DFT results

HSE06-D3//r²SCAN+rVV10 run on atomic O adsorbed on α-cristobalite SiO2(101) with 4.9 Si-H per nm², coverage 0.61 per nm², reacted: OH (with H from the surface, on Si) (remark: not checked against measurements; other products may be lower) finished: reactive adsorption energy from the gas (negative if exothermic) = -6.30 eV
r²SCAN+rVV10 run on Cl2 on NH2/H-terminated Si(100)-(2×1), one of each per dimer, with the NH2 groups all on one side of the dimer row, coverage 0.85 per nm², reacted: split into Cl (on Si) and Cl (unbound), 1 Cl-Cl bond opened (remark: not checked against measurements; other products may be lower) finished: reactive adsorption energy from the gas (negative if exothermic) = -3.82 eV